Computed values

1. TiNbSnC (space group P6$_{3}$mc, no. 186): r2SCAN λ at the reflectance dip 600 nm, reflectance R(λ$_{dip}$) 43 %
2. CaAuGaAl2 (space group I4mm): r2SCAN λ at the reflectance dip 720 nm, reflectance R(λ$_{dip}$) 47 %
3. TiMoGaC (space group P6$_{3}$mc, no. 186): r2SCAN λ at the reflectance dip 560 nm, reflectance R(λ$_{dip}$) 46 %
4. Fe$_{4}$Rh (space group I4/mmm, no. 139): r2SCAN λ at the reflectance dip 620 nm, reflectance R(λ$_{dip}$) 53 %
5. Sc$_{3}$Ir$_{2}$PdSn$_{3}$ (space group P$\bar{6}$2m, no. 189): r2SCAN λ at the reflectance dip 490 nm, reflectance R(λ$_{dip}$) 46 %
6. La$_{2}$BiAs (space group P6$_{3}$/mmc, no. 194): r²SCAN+rVV10 λ at the reflectance dip 410 nm, reflectance R(λ$_{dip}$) 35 %
7. LaMgGe$_{2}$ (space group Pnma, no. 62): r2SCAN λ at the reflectance dip 570 nm, reflectance R(λ$_{dip}$) 45 %
8. Ca5AuIn4 (space group P4/mmm): r2SCAN λ at the reflectance dip 510 nm, reflectance R(λ$_{dip}$) 51 %